First-principles data

formula & system & theory & remark & result \\
\hline
sinoite (Si2ON2) & Pd_Si & r2SCAN & - & minimum Pd–O interatomic distance in charge state +2 1.86 Å; Δr(Pd) from the lattice site, q = +2 0.20 Å; minimum Pd–O interatomic distance in charge state +1 1.90 Å; Δr(Pd) from the lattice site, q = +1 0.28 Å; minimum Pd–N interatomic distance in charge state -1 1.97 Å; Δr(Pd) from the lattice site, q = -1 0.45 Å \\
HCl adsorbed at the bare (100) face of cubic TaN, distorted & coverage 0.65 per nm², reacted: split into Cl (on Ta) and H (on Ta), 1 Cl-H bond opened & vdW-DF2 & the thin slab distorts; the surface is metastable, as it has a lower form & shortest bond length between an Cl atom of the adsorbate and an Ta atom of the surface 2.43 Å \\